La6FeSn2 (P-62m); r2SCAN; mean net atomic charge of La from Bader analysis 0.90 e; mean net atomic charge of Fe from Bader analysis -1.60 e; mean net atomic charge of Sn from Bader analysis -1.91 e
rhombohedral Ba2Ga6NiRu (#166); r2SCAN; mean net atomic charge of Ba from Bader analysis 1.16 e; mean net atomic charge of Ni from Bader analysis -0.65 e; mean net atomic charge of Ru from Bader analysis -0.93 e; mean net atomic charge of Ga from Bader analysis -0.12 e